copper (Fm-3m, #225), ordered Ru-for-Cu substitution (1 per 16 Cu sites), charge-neutral Cu15Ru supercell (Im-3m) under uniaxial tensile stress along [110] / PBEsol / true stress at 1% tensile strain 1.48 GPa / true stress at 2.5% tensile strain 3.26 GPa / true stress at 5% tensile strain 5.12 GPa / true stress at 6.2% tensile strain 5.49 GPa / true stress at 7.1% tensile strain 5.57 GPa / true stress at 7.5% tensile strain 5.55 GPa